First-principles data

Q: What does HSE06 give for a W interstitial defect (W<sub>i</sub>) in MgAl<sub>2</sub>O<sub>4</sub> spinel in #227 (remark: a lower state may be missing; the guest may have taken a host atom's site; this method missed its lab check)?
A: The highest stable charge is 6 e.

Q: What does r²SCAN with HSE06 band edges give for Al-site Li (Li<sub>Al</sub>) in zinc-blende AlP in #216 (remark: a further charge may be stable)?
A: The highest stable charge is 0.00 e and the lowest stable charge is -2 e.